First-principles data

## HfWSe₂Te₂, two-dimensional structure
LDA results
DOS within ~0.2 eV of EF: 0.604 states/eV per atom

## CdSc₂PbO₆ (space group P6̄m2, hexagonal)
PBE results
DOS within ~0.2 eV of EF: 0.107 states/eV per atom

## Ag (space group Im-3m)
PBE results
remark: doubtful
DOS within ~0.2 eV of EF: 0.279 states/eV per atom

## Sr₂NbTiO₆ (space group P4/mmm, tetragonal)
PW91 results
DOS within ~0.2 eV of EF: 0.200 states/eV per atom

## niobium carbide (NbC) (space group P6̄m2, hexagonal), cell parameters taken from NbN
PBEsol results
DOS within ~0.2 eV of EF: 0.737 states/eV per atom
⟨vF⟩: 4.041 10⁵ m/s

## La₂IrSn₄ (space group Amm2, orthorhombic), biaxial ε∥ = +2%, (010) plane
PBE results
DOS within ~0.2 eV of EF: 0.566 states/eV per atom
strain energy Es: 7.038 meV/atom
average in-plane stress (σxx + σyy)/2 (tensile > 0): 2.045 GPa

## YHF (space group F-43m), at 8 GPa
r2SCAN results
DOS within ~0.2 eV of EF: 0.360 states/eV per atom
⟨vF⟩: 4.845 10⁵ m/s

## TiSnSe₃Te (space group P3m1, trigonal), cell parameters taken from HfSnSe₃Te
LDA results
remark: doubtful
DOS within ~0.2 eV of EF: 0.177 states/eV per atom

## NbSbBr (space group P3m1, trigonal), biaxial ε∥ = -0.5%, (0001) plane
r2SCAN+rVV10 results
DOS within ~0.2 eV of EF: 0.583 states/eV per atom
⟨vF⟩: 4.005 10⁵ m/s

## SnBiF (space group P6̄m2, hexagonal)
PBEsol results
DOS within ~0.2 eV of EF: 0.495 states/eV per atom
⟨vF⟩: 7.089 10⁵ m/s

## Nb₃V₂N₅ (space group Amm2, orthorhombic), (100) biaxial strain, ε∥ = +2%, ε⊥ = 0
PBE results
DOS within ~0.2 eV of EF: 0.161 states/eV per atom

## Zr2Ti3N5 (space group I4/mmm), +1.5% biaxial strain in the (001) plane
r2SCAN results
DOS within ~0.2 eV of EF: 0.424 states/eV per atom

## MnNiP (space group P6̄2m, hexagonal)
PBEsol results
DOS within ~0.2 eV of EF: 0.635 states/eV per atom
DOS spin polarization near EF: -60.99 %
maximum site-projected spin moment: 2.303 μ_B

## TiMoN (space group Imma, orthorhombic), -1% [010] uniaxial strain
PW91 results
DOS within ~0.2 eV of EF: 0.612 states/eV per atom

## Co₂NiSi₆ (space group P3̄m1, trigonal)
r2SCAN results
DOS within ~0.2 eV of EF: 0.219 states/eV per atom

## TaWMoC3 (space group P3m1)
PBEsol results
DOS within ~0.2 eV of EF: 0.423 states/eV per atom

## ZrSnSe₄, two-dimensional structure, cell parameters taken from ZrTiSe₄
PBEsol results
DOS within ~0.2 eV of EF: 0.202 states/eV per atom

## InAl (space group R3̄m, rhombohedral)
PBEsol+D3 results
DOS within ~0.2 eV of EF: 0.447 states/eV per atom
⟨vF⟩: 13.48 10⁵ m/s

## molybdenum (Mo) (space group Im3̄m, cubic), biaxial ε∥ = +1.5%, (001) plane
optB88-vdW results
DOS within ~0.2 eV of EF: 0.651 states/eV per atom
⟨vF⟩: 7.773 10⁵ m/s

## LiHfZr₂ (space group Pmm2, orthorhombic), -1.5% [001] uniaxial strain
PW91 results
DOS within ~0.2 eV of EF: 1.250 states/eV per atom
⟨vF⟩: 2.400 10⁵ m/s

## Mo3RuPt2Si3 (space group P3m1)
PBEsol results
DOS within ~0.2 eV of EF: 0.400 states/eV per atom

## V₂SeS (space group Pmmn, orthorhombic)
PBE results
DOS within ~0.2 eV of EF: 0.852 states/eV per atom

## GaCrP (space group P6̄2m, hexagonal), cell parameters taken from TiCrP
PBE results
DOS within ~0.2 eV of EF: 0.738 states/eV per atom

## GeSi₄C₄Sn (space group Imm2, orthorhombic), biaxial ε∥ = -1%, (001) plane
r2SCAN results
DOS within ~0.2 eV of EF: 0.091 states/eV per atom